MACE-MPA-0 (machine-learned potential) run on V8Re (space group #139) finished: G_VRH = 52.41 GPa, modulus of elasticity (Hill average) = 145.3 GPa, elastic constant C11 = 328.6 GPa, elastic constant C12 = 155.0 GPa, elastic constant C13 = 150.3 GPa, elastic constant C33 = 342.1 GPa
PET-OMat-S (machine-learned potential) run on Y3Cu3SeS5 (space group #157) finished: G_VRH = 34.43 GPa, modulus of elasticity (Hill average) = 89.27 GPa, elastic constant C11 = 129.5 GPa, elastic constant C12 = 43.84 GPa, elastic constant C13 = 45.51 GPa, elastic constant C33 = 129.4 GPa
MACE-MPA-0 (machine-learned potential) run on TaFe2B (space group #63) finished: G_VRH = 135.4 GPa, modulus of elasticity (Hill average) = 344.4 GPa, highest phonon frequency at q = 0 for the cell used in the calculation = 536.7 cm⁻¹, Poisson's ratio (Voigt–Reuss–Hill average) = 0.272, vL (polycrystal) = 6.178 km/s, polycrystalline transverse sound velocity = 3.457 km/s
SevenNet-l3i5 (machine-learned potential) run on MgRh2CoC (space group #123) finished: G_VRH = 57.67 GPa, modulus of elasticity (Hill average) = 158.5 GPa, elastic constant C11 = 338.7 GPa, elastic constant C12 = 141.6 GPa, elastic constant C13 = 156.3 GPa, elastic constant C33 = 302.3 GPa
r2SCAN run on RbPtO6I (space group #149), same cell size and shape as KPtO6I finished: G_VRH = 32.84 GPa, modulus of elasticity (Hill average) = 86.78 GPa, elastic constant C11 = 190.4 GPa, elastic constant C12 = 107.6 GPa, elastic constant C13 = 43.83 GPa
PET-OMat-S (machine-learned potential) run on Pt5Ni2Si2Ge2 (space group #156) finished: G_VRH = 19.83 GPa, modulus of elasticity (Hill average) = 57.18 GPa, elastic constant C11 = 240.4 GPa, elastic constant C12 = 148.4 GPa, elastic constant C13 = 140.8 GPa, elastic constant C33 = 171.0 GPa
PBEsol run on Li3AcSb2 (space group #164) finished: G_VRH = 30.12 GPa, modulus of elasticity (Hill average) = 72.98 GPa, elastic constant C11 = 89.43 GPa, elastic constant C12 = 15.00 GPa, elastic constant C13 = 20.61 GPa
PBEsol run on Pb3S2Se (space group #15) finished: G_VRH = 31.63 GPa, modulus of elasticity (Hill average) = 80.19 GPa, Poisson's ratio (Voigt–Reuss–Hill average) = 0.268, vL (polycrystal) = 3.541 km/s, polycrystalline transverse sound velocity = 1.995 km/s
PET-OMAD-S (machine-learned potential) run on Mg2Pt4AlGa3 (space group #5) finished: G_VRH = 28.37 GPa, modulus of elasticity (Hill average) = 78.99 GPa, highest phonon frequency at q = 0 for the cell used in the calculation = 367.6 cm⁻¹, relative energy E_rel (reference: Fmm2 ordering) = -0.525 meV atom⁻¹, Poisson's ratio (Voigt–Reuss–Hill average) = 0.392, vL (polycrystal) = 3.872 km/s
r2SCAN run on AlBP2 (space group #160), same cell size and shape as AlBAs2 finished: G_VRH = 61.27 GPa, modulus of elasticity (Hill average) = 138.4 GPa, elastic constant C11 = 135.1 GPa, elastic constant C12 = 23.90 GPa, elastic constant C13 = 14.17 GPa
SevenNet-0 (machine-learned potential) run on La2Pd6In (space group #164) finished: G_VRH = 18.18 GPa, modulus of elasticity (Hill average) = 51.19 GPa, elastic constant C11 = 124.3 GPa, elastic constant C12 = 84.16 GPa, elastic constant C13 = 77.54 GPa, elastic constant C33 = 107.3 GPa
SevenNet-l3i5 (machine-learned potential) run on Y2Pt2In (space group #127) finished: G_VRH = 26.65 GPa, modulus of elasticity (Hill average) = 73.10 GPa, elastic constant C11 = 122.1 GPa, elastic constant C12 = 85.50 GPa, elastic constant C13 = 79.16 GPa, elastic constant C33 = 122.4 GPa